Calculated properties

Task: estimate the r²SCAN result for Si substituting for Ni at the coincidence interface of Si-terminated NiSi2(111) with N-terminated TiN(111) (one antisite atom per 0.88 nm², matched at 7:12 surface cells, rotated by 10.9°, TiN strained by -2.8% and -2.8%) (remark: this method missed its lab check; an idealized interface, with no sites tried inside the TiN; the conductor would break within itself first; the fracture surfaces are metastable).
Answer: Rice-Wang change in the work of separation per antisite atom (negative if embrittling) (antisite atom on the NiSi2 fracture surface) -1.68 eV and change in the work of separation per area (antisite atom on the NiSi2 fracture surface) -0.31 J/m²